- MgCdZn2S4 (Pm, no. 6): GLLB-SC effective mass of electrons 0.22 m0
- In4Se3S (P3m1): TPSS effective mass of electrons 0.10 m0